First-principles data

Cl6 Mg1 Sn2 [C2/m]; vdW-DF2; average electron effective mass 0.63 m0
Ag2 Nb1 [Immm], on the lattice of NbPt2; MACE-MPA-0 (machine-learned potential); Voigt–Reuss–Hill shear modulus 54.40 GPa; Hill-averaged Young's modulus 149.7 GPa; ν (Hill average) 0.376; polycrystalline longitudinal sound velocity 5.104 km/s; polycrystalline shear wave velocity 2.277 km/s; Debye temperature from elastic constants 301.8 K
In3GaNSb3 [Pm]; PET-MAD-S 1.6 (machine-learned potential); lowest zone-center optical phonon frequency (negative if imaginary) 36.96 cm⁻¹
P1 Se1 Si1 Te1 Y4 [Imma], C2/m order with 50% unlike pairs; r²SCAN; ΔHf -1.7 eV per atom